{"formula": "PtPd2Ag3", "sg": "P-3m1", "xc": "r2SCAN meta-GGA", "lattice constant a [Å]": 5.661, "lattice constant c [Å]": 6.932}
{"formula": "MnCr2O8", "case": "neutral Mn_Cr in a sheet, periodic cell with 33 atoms", "xc": "r2SCAN meta-GGA", "height between the outermost atoms [Å]": 6.388, "mean outward shift of the defect site's first shell of neighbours [Å]": -0.015, "largest shift of a host atom [Å]": 0.069}
{"formula": "Ta4Nb5Rh", "sg": "P4/mmm", "xc": "DFT (PBEsol)", "lowest optical phonon at the zone centre (negative if imaginary) [cm⁻¹]": 39.49}
{"formula": "VMo3 (010) surface", "sg": "Immm", "case": "4.4 Å slab", "xc": "HSE12s", "calculated band gap [eV]": 0.0}
{"formula": "Y2IrNi (010) surface", "sg": "P2_1/m", "case": "8.1 Å slab", "xc": "TM", "density of states within about 0.2 eV of the Fermi level [states/eV per atom]": 0.687}
{"formula": "La6In2C", "sg": "Fm-3m", "xc": "r²SCAN+rVV10", "density of states within about 0.4 eV of the Fermi level [states/eV per atom]": 0.908}
{"formula": "Li4Sr4BiSb3", "sg": "I4mm", "xc": "DFT (PBEsol)", "shear modulus (Hill average) [GPa]": 24.60, "Young's modulus (Hill average) [GPa]": 59.73, "highest zone-centre vibration of the computed cell [cm⁻¹]": 355.2, "energy of mixing from LiSrBi and LiSrSb in the P4/nmm structure [meV/atom]": 1.351, "Poisson's ratio (Hill average)": 0.214, "longitudinal speed of sound in a polycrystal [km/s]": 3.741}
{"formula": "ScNiPt3Au", "sg": "R3m", "xc": "PBEsol+DMFT", "largest lasting moment of a d shell in the paramagnet [μB]": 0.233, "largest instantaneous moment of a d shell [μB]": 1.047, "mass enhancement of the quasiparticles": 1.310}
{"formula": "La2Ru3Fe", "sg": "R-3m", "case": "Ba substituting for La, 1 in 8", "xc": "DFT (PBEsol)", "density of states within about 0.4 eV of the Fermi level [states/eV per atom]": 1.188, "spin polarisation near the Fermi level [%]": -21.13, "net spin moment of the cell [μB]": 9.829, "largest spin moment on one atom [μB]": 2.430}
{"formula": "YNi2GeP", "sg": "I4mm", "case": "neutral P_i, 25-atom supercell, referenced to the pure elements", "xc": "PET-OMat-S (machine-learned potential)", "formation energy [eV]": 2.7}
{"formula": "Y2HfO5", "sg": "Cmcm", "xc": "HSE06@PBE", "calculated smallest direct gap [eV]": 5.978}
{"formula": "Cs4Pb3GeSb4", "sg": "Cm", "xc": "r2SCAN meta-GGA", "formation energy [eV/atom]": -0.4}
{"formula": "CoNi2Cu3Al6", "sg": "Cmmm", "case": "Pt_Ni, on 1 of 4 sublattice sites", "xc": "r2SCAN meta-GGA", "density of states within about 0.4 eV of the Fermi level [states/eV per atom]": 0.264, "spin polarisation near the Fermi level [%]": -11.69}
{"formula": "Cd3Zn4O7", "sg": "Cm", "case": "neutral V_Zn (site 3 of 4), periodic cell with 28 atoms", "xc": "r2SCAN meta-GGA", "calculated widest gap near the Fermi level [eV]": 0.371, "calculated gap between filled and empty levels [eV]": 0.000}
{"formula": "LaIr2Al3", "sg": "Cmcm", "case": "neutral Al interstitial, 24-atom cell, from the pure elements", "xc": "r2SCAN meta-GGA", "formation energy [eV]": 2.0}
{"formula": "CaMg4Ag2", "sg": "P4_2/mnm", "case": "neutral V_Ca, 28-atom supercell, referenced to the pure elements", "xc": "HSE06 hybrid DFT", "remark": "doubtful: it includes the strain energy of another functional's geometry", "formation energy [eV]": 2.5}
{"formula": "ZrPtNiPd3", "sg": "R3m", "xc": "DFT (PBEsol)", "calculated band gap [eV]": 0.0}
{"formula": "VNi2Ge", "sg": "P21/m", "xc": "DFT (PBEsol)", "elastic Debye temperature [K]": 330.7}
{"formula": "GeSe2", "sg": "I-42d", "xc": "mTASK", "calculated widest gap near the Fermi level [eV]": 2.789, "calculated gap between filled and empty levels [eV]": 2.789, "experimental value": "GeSe2 (amorphous): optical gap 2.18 eV (298 K, Tauc gap)"}
{"formula": "Ga2S2Te", "sg": "I4_1md", "case": "Ir_Ga, on 1 of 12 sublattice sites", "xc": "DFT (PBEsol)", "lattice constant a [Å]": 7.016, "lattice constant c [Å]": 10.05, "mean distance from the doped site to its 4 nearest neighbours [Å]": 2.347, "change in volume per atom [%]": -1.946}
{"formula": "Ti8N4O", "sg": "P-4m2", "case": "neutral V_N (site 1 of 3), periodic cell with 26 atoms", "xc": "r2SCAN meta-GGA", "mean outward shift of the defect site's first shell of neighbours [Å]": 0.055, "largest shift of a host atom [Å]": 0.104}
{"formula": "ordered Si0.5Ge0.5", "sg": "P-6m2", "case": "As_Ge (site 1 of 3), on 1 of 24 sublattice sites", "xc": "DFT-LDA", "remark": "doubtful", "net spin moment of the cell [μB]": 0.348, "largest spin moment on one atom [μB]": 0.029}
{"formula": "SrPdTe (110) surface", "sg": "I4_1md", "case": "4.7 Å slab", "xc": "PET-OMAD-S (machine-learned potential)", "surface energy [J/m2]": 0.6}
{"formula": "Al2MnWO8 (010) surface", "sg": "Cmmm", "case": "9.7 Å slab", "xc": "r2SCAN meta-GGA", "calculated band gap [eV]": 0.9}
{"formula": "CsSc3Cu2Te6", "sg": "C2/m", "case": "neutral Sc_Te (next to 3 Cu and 2 Sc), 36-atom supercell, referenced to the pure elements", "xc": "HSE06 hybrid DFT", "remark": "doubtful: it includes the strain energy of another functional's geometry", "formation energy [eV]": 3.9}
{"formula": "WTaAs3 (001) surface", "sg": "C2/m", "case": "8.0 Å slab", "xc": "vdW-DF3-opt1", "density of states within about 0.2 eV of the Fermi level [states/eV per atom]": 0.547}
{"formula": "FeCuAl", "sg": "P4/nmm", "case": "(100) surface, 5.8 Å film", "xc": "HSE06 hybrid DFT", "work function [eV]": 3.7}
{"formula": "Mg3HfAu4", "sg": "P4/mmm", "xc": "DFT (PBEsol)", "density of states within about 0.4 eV of the Fermi level [states/eV per atom]": 0.456}
{"formula": "Ca2RuGa", "sg": "R3m", "xc": "SOGGA11", "density of states within about 0.4 eV of the Fermi level [states/eV per atom]": 0.669}
{"formula": "pyrochlore La2Ir2O7", "case": "N_O (next to 4 La), on 1 of 28 sublattice sites", "xc": "r²SCAN+D3(BJ)", "substitution energy [eV]": 4.8}
{"formula": "FeCoNi3 (001) surface", "sg": "Cmcm", "case": "6.9 Å slab", "xc": "HISS", "remark": "doubtful: the run may have ended in a false, metastable or unconverged electronic or spin state", "work function [eV]": 4.2}
{"formula": "Cd2HgSe3", "sg": "R3", "case": "Ga_Cd (site 2 of 2), on 1 of 8 sublattice sites", "xc": "r2SCAN meta-GGA", "lattice constant a [Å]": 7.544, "lattice constant c [Å]": 21.15, "mean distance from the doped site to its 4 nearest neighbours [Å]": 2.449, "change in volume per atom [%]": -0.499}